Calculated properties

crystal & system & theory & remark & quadrupole coupling C_Q of ⁶⁷Zn [MHz] \\
\hline
InGaZnO4 (amorphous, quench rate = 270 K/ps) & Zn atom (bonded to 4 O; 3.15 Å from the defect) (the lower in coupling of 2 such) at interstitial H (charge +1; as a hydroxyl; nearest metals Ga at 2.4 Å, Zn at 2.4 Å, Zn at 2.6 Å, Zn at 2.9 Å and Zn at 3.2 Å) & HSE06 on r²SCAN geometries & such values missed their lab check; a learned potential made the glass & 14.7 \\
amorphous In-Zn oxide (In:Zn = 1:3) & Zn atom (bonded to 4 O; 3.45 Å from the defect) at an O vacancy (charge 0; the missing O was bonded to 1 In and 3 Zn; nearest metals Zn at 1.8 Å, Zn at 1.8 Å, Zn at 1.8 Å, In at 2.2 Å and Zn at 3.1 Å) & HSE06 on r²SCAN geometries & such values missed their lab check; a learned potential made the glass; includes a lasting rearrangement of the glass & -14.4 \\